Computed values

Calculations on an O atom (bonded to 3 In and 1 Zn; 3.49 Å from the defect) at interstitial H (charge -1; as a hydroxyl; nearest metals In at 2.6 Å, Zn at 2.6 Å, Ga at 2.7 Å, Ga at 2.8 Å and In at 3.0 Å) in amorphous InGaZnO4 (a-InGaZnO4) with LAK on r2SCAN geometries (remark: such values missed their lab check; a learned potential made the glass; metals trap two of the electrons, and in HSE06 such forms are almost never as stable as charge +1; includes a lasting rearrangement of the glass) yield a NQCC C_Q for ¹⁷O of 2.81 MHz. Calculations on cerium-doped HfO2 in the polar Pca2_1 phase, Ce on 6.25% of cation sites ((111) thin film under -2% epitaxial strain, equal biaxial, one Hf30Ce2O64 SQS supercell, single-domain, Cartesian 1 along the longest lattice vector of the polar cell, 3 along +P with fluorite as the zero of polarization) with GGA-PBEsol (remark: not checked against measurements) yield an elastic tensor component C11 of 419 GPa, an elastic tensor component C22 of 406 GPa, an elastic tensor component C33 of 390 GPa, an elastic tensor component C23 of 145 GPa, an elastic tensor component C13 of 142 GPa and an elastic tensor component C12 of 178 GPa.